Formula; Space group; Case; Theory; Remark; Result
Ca4SbBr5; C2/m; [010] axis strained uniaxially by +1.5%; DFT-HSE06; -; "longest Br–neighbour distance in the first coordination sphere 3.129 Å; mean transverse normal strain -0.394 %"
AuSe2Br6; P-1; at 1 GPa; r²SCAN+D3(BJ); doubtful; longest Br–neighbour distance in the first coordination sphere 2.553 Å